Simulation summary

[DFT-r2SCAN] KYLuF7 (Amm2, no. 38): mean distance from Lu to its 7 nearest neighbours = 2.184 Å